{"formula": "RbK₂PrV₂O₈", "sg": "C2/c", "xc": "r²SCAN", "formation energy per atom [eV per atom]": -2.76}
{"formula": "Pr₂ScGaO₆", "sg": "P2₁/c", "xc": "the free ion's multiplets", "effective paramagnetic moment μ_eff of the isolated f-electron ion at room temperature [μ_B]": 3.6}
{"formula": "TaRuSi", "sg": "Pnma", "xc": "r²SCAN", "net spin moment [Bohr magnetons per atom]": 0.00}
{"formula": "Sc2Nb3Al2Si2", "sg": "Pnma", "xc": "r²SCAN", "volume [A^3/atom]": 17.7}
{"formula": "BaSrLaFe2O6F", "sg": "P4/nmm", "xc": "r2SCAN+U", "calculated density [g/cc]": 5.90, "E_hull (compound itself excluded from the hull) [meV per atom]": 16}
{"formula": "La₂Pd₆Si", "sg": "R3̄m", "xc": "r²SCAN", "net spin moment [Bohr magnetons per atom]": 0.00}
{"formula": "B19 WIr(011) slab", "xc": "r²SCAN", "WF [eV]": 4.74}
{"formula": "brunogeierite (Fe₂GeO₄)", "xc": "HSE06", "formation energy per atom [eV per atom]": -1.68}
{"formula": "ScHfTaO₆", "sg": "Pbcn", "xc": "HSE06", "net spin moment [Bohr magnetons per atom]": 0.00}
{"formula": "Cu₂MgZrO₄", "sg": "P2/m", "xc": "HSE06", "theoretical Eg [eV]": 3.15}
{"formula": "Li3Sc2Ir3", "sg": "P4/mmm", "xc": "r²SCAN", "calculated density [g/cc]": 9.34, "E_hull (compound itself excluded from the hull) [meV per atom]": 99, "cohesive energy [eV per atom]": 4.83, "total DOS at the Fermi energy [per eV per atom]": 0.30}
{"formula": "Zr₄W₃Re₅", "sg": "R3̄m", "xc": "r²SCAN", "formation energy per atom [eV per atom]": -0.30}